Computed values

| Compound | Case | Theory | Remark | Result |
|---|---|---|---|---|
| [VO(H2O)5]²⁺ + C2H3O2⁻ = [VO(C2H3O2)(H2O)4]⁺ + H2O (aqueous) | ligand, in any protonation state: acetate | PBE0-D3(BJ)/SMD//B3LYP-D4 with no outer waters | the same calculation in ωB97M-V/SMD missed its lab check; the method's mean absolute error on like measurements is 10.0 log units | binding constant expressed as log10 K at 25 °C 13.3 |
| HfO2-covered Si(001) | O atom (bonded to 1 Si at 1.63 Å and 1 Hf at 1.98 Å with an angle of 148°; 3.2 Å from the defect's centre; 0.9 Å into the amorphous HfO2 from the interface) at a Si dangling bond (backed by three Si) (charge -1; 0.3 Å into the Si from the interface) in a stack | PBEsol ΔSCF on HSE06 geometries | atoms' shifts narrowly missed their lab check; one small model of the interface | XPS binding-energy shift of O 1s from the same atom's defect-free value -0.29 eV; O 1s chemical shift due to initial-state effects, relative to the same atom in the defect-free system -0.23 eV; O 1s ΔBE, final-state part (with defect minus without, same atom) -0.06 eV |
| rutile titania | rhodium incorporated on the titanium sublattice, charge 0, spin 1/2, about C2h symmetry, nucleus: O with 3 Ti at 1.94 to 1.98 Å, 4.08 Å from the atom with the most spin, mean of 4 alike, the lower in isotropic coupling's size of 2 such | DD-PBE0 on HSE06 geometries | - | isotropic hyperfine parameter a for ¹⁷O -0.48 MHz; ¹⁷O anisotropic HFCC A_aniso (A∥ = A_iso + 2A_aniso) -0.70 MHz; eQV_zz/h at the ¹⁷O nucleus 1.45 MHz; atomic spin population (Voronoi partitioning) 0.003 electrons |
| nickel cluster containing 5 atoms, supported on platinum(111) | lowest-energy geometry found, no chemical reaction with the support | RPBE | the same calculation in r2SCAN+rVV10 missed its lab check | binding energy per atom relative to isolated adatoms (positive = bound) 0.25 eV; E_(N−1) + E1 − EN (adsorbed clusters and isolated adatom) 0.49 eV; E_f/atom, referenced to the bulk metal 0.49 eV; per-atom atomization energy of the supported cluster, to free atoms and the bare surface 3.64 eV; reaction energy for dissociation into adsorbed fragments of 3 and 2 atoms 0.66 eV |